Computed values

C54-TiSi2, +2.4% uniaxial strain along [001] by HSE06 -> density of states within about 0.2 eV of the Fermi level 0.305 states/eV per atom
CdMg2Te3 [Imm2] by GGA-PBEsol -> volume 33.6 Å³/atom
RuTaCN [Amm2, #38] by HSE06 -> energy of formation -0.14 eV/atom
AlAsO4 [P2/c, #13] by r²SCAN (remark: without LO-TO splitting) -> top optical phonon 842 cm-1
Rb2CdZrO4 [I-4] by MACE-MPA-0 (machine-learned potential) -> shear modulus (Hill average) 10.15 GPa, Young's modulus (Hill average) 27.52 GPa, elastic constant C11 72.25 GPa, elastic constant C12 24.90 GPa, elastic constant C13 30.49 GPa, elastic constant C33 26.43 GPa
BaYbB2O6 [R-3, #148] by r²SCAN (remark: doubtful: differences from other cells or methods may come from unequal k-meshes, smearings or other settings; without LO-TO splitting) -> top optical phonon 1240 cm-1
BaCaScNbO6 [F-43m, #216] by HISS (remark: doubtful: it includes the strain energy of another functional's geometry) -> energy of mixing from Ba2ScNbO6 and Ca2ScNbO6 in the Fm-3m structure 11.44 meV/atom
BaZn [Cmcm] by MACE-MPA-0 (machine-learned potential) (remark: doubtful: it relaxed to a cell whose proportions differ from the given one's by over 8%) -> energy of formation -0.16 eV/atom
2H-Si, +3% biaxial strain in the (10-10) plane by GW (G0W0 from r²SCAN) -> calculated smallest direct gap 1.629 eV; vs experiment: unstrained Si (diamond, Fd-3m): smallest direct gap = 3.4 eV (approximate)
Zr2NbN3 [P-3m1, #164] by WC -> density of states within about 0.2 eV of the Fermi level 0.363 states/eV per atom
CsSbO2 [C2/c, #15] by revPBE0 -> calculated band gap 4.19 eV
RbMgCl3 [Pm-3m], -0.5% biaxial strain in the (110) plane by r²SCAN -> density 2.881 g/cm³, mean distance to the nearest neighbour 2.701 Å, shortest distance from Rb to its first shell of neighbours 3.522 Å, longest distance from Rb to its first shell of neighbours 3.551 Å, strain normal to the (110) plane 0.326 %; vs experiment: unstrained RbMgCl3 (6H, P63/mmc): density = 2.77 g/cm³ (single crystal)
ZnNi [R-3m, #166] by SCAN -> density of states within about 0.2 eV of the Fermi level 0.686 states/eV per atom
GeSi3 [Pmmn, #59], +3% biaxial strain in the (001) plane by GFN1-xTB (tight binding) -> energy relative to the unstrained cell 14.49 meV/atom, mean in-plane stress, positive in tension 3.280 GPa
PbGeTe4 [I422, #97], +0.5% biaxial strain in the (001) plane by HSE06 (remark: without LO-TO splitting) -> top optical phonon 184 cm-1
LaCoGa5 [P4/mmm, #123] by GGA-PBEsol -> bulk modulus 89 GPa
TaPt [Pmma] by PET-OMAD-S (machine-learned potential) -> shear modulus (Hill average) 109.0 GPa, Young's modulus (Hill average) 285.9 GPa, Poisson's ratio (Hill average) 0.312, longitudinal speed of sound in a polycrystal 4.507 km/s, transverse speed of sound in a polycrystal 2.357 km/s, elastic Debye temperature 312.1 K
Sn4SSe2Te [R3m, #160] by PET-MAD-S 1.6 (machine-learned potential) -> lowest optical phonon at the zone centre (negative if imaginary) 34.68 cm⁻¹
Y4ScInN6 [Pm] by HSE06 -> volume 13.7 Å³/atom
Na2LiTlI4 [Cmmm, #65], +1% biaxial strain in the (010) plane, other dimensions held by GGA-PBEsol -> static permittivity 14.3
RuCoNiAl3 [P3m1, #156] by GGA-PBEsol -> density of states within about 0.2 eV of the Fermi level 0.461 states/eV per atom, shear modulus (Hill average) 99.34 GPa, Young's modulus (Hill average) 254.6 GPa, elastic constant C11 345.9 GPa, elastic constant C12 127.0 GPa, elastic constant C13 106.2 GPa
K4Pd2SO5 [Cm, #8] by GGA-PBEsol (remark: doubtful) -> mean electronic relative permittivity 7.549, long-wavelength refractive index (mean over directions) 2.748
VTaNb [P3m1] by GGA-PBEsol -> bulk modulus 191 GPa
Ti2Ru3In [P4/mmm] by HISS+SOC -> volume 14.8 Å³/atom